Simulation summary

PbB₂SnO₆ in R3̄; PBEsol; ΔHf -2.05 eV atom⁻¹
B3AlNAs3 in P3m1; RPA@r²SCAN; ΔHf 0.24 eV atom⁻¹
FeCuNi3 in Imm2; PBEsol; ΔHf -0.01 eV atom⁻¹
Ta2NbIr3Al3 in Amm2; PBEsol; ΔHf -0.64 eV atom⁻¹
CuLi₃I₄ in Amm2; r2SCAN; ΔHf -1.20 eV atom⁻¹
BiLuSr₂O₆ in C2/m; MACE-MPA-0 (machine-learned potential); ΔHf -2.63 eV atom⁻¹
cobalt monoboride in I4₁/amd; HSE06; ΔHf -0.06 eV atom⁻¹
Sc2Ag in I4/mmm; r2SCAN; ΔHf -0.15 eV atom⁻¹
NiPtBa₂O₆ in Fm3̄m; r2SCAN (remark: doubtful: it includes the strain energy of another functional's geometry); ΔHf -1.74 eV atom⁻¹
PtCu₄Ag₂ in Imm2; r2SCAN; ΔHf 0.03 eV atom⁻¹
CaCo2As2 in I4/mmm; HSE06; ΔHf -0.54 eV atom⁻¹
Al₃Rh₄Mg in I4₁/amd; r2SCAN; ΔHf -1.07 eV atom⁻¹